Calculated properties

| Crystal | System | Functional | Remark | Result |
|---|---|---|---|---|
| the reaction CH3NC(CH3)O* + O* → CH3C(O)NCH2* + OH* on Ru(10-15) | - | harmonic transition-state theory on r2SCAN+rVV10//rev-vdW-DF2 | the same calculation in rev-vdW-DF2 missed its lab check on barriers | 200 °C forward rate constant per site at unit coverages, log10(k/s⁻¹) -4.7; 300 °C forward rate constant per site at unit coverages, log10(k/s⁻¹) -1.7; 400 °C forward rate constant per site at unit coverages, log10(k/s⁻¹) 0.3; log10(k$_{rev}$/s⁻¹) at 300 °C, per site at unit coverages 1.0 |
| reaction Mo(acac)* → Mo(CH3C(O)CHC(CH2)O)* + H* on Mo(321) | acac: acetylacetonate | harmonic transition-state theory on optB88-vdW//rev-vdW-DF2 | the same calculation in rev-vdW-DF2 missed its lab check on barriers | log10(k$_{f}$/s⁻¹) at 200 °C 7.7; log10(k$_{f}$/s⁻¹) at 300 °C 8.5; log10(k$_{f}$/s⁻¹) at 400 °C 9.1; log10(k$_{rev}$/s⁻¹) at 300 °C, per site at unit coverages 3.0 |